At the r²SCAN+rVV10 with HSE06 band edges level, interstitial P in Cs2RbInP2 in Ibam (in the growth that favours it most) shows a defect formation energy E^f for a mid-gap Fermi level of 0.90 eV.